Calculated properties

rev-vdW-DF2 gives the reaction NiCp(NO)* → Ni(Cp)* + NO* on Ni/Si-terminated NiSi(111) precovered with 5.2 Cl per nm² (1.16 nm² cell) (remark: the layer rearranges into a higher form than its reference, and a lower one may exist; the search may have missed a lower arrangement of the layer) a nickel-nitrogen distance in the activated complex (bond being broken) of 2.87 angstrom, a transition-state imaginary-mode wavenumber with immobile slab atoms, sign dropped of 53 cm-1, a total net Bader charge of the adsorbed species in the TS geometry of -2.02 e and a zero-point energy correction to the forward activation energy of -0.01 eV.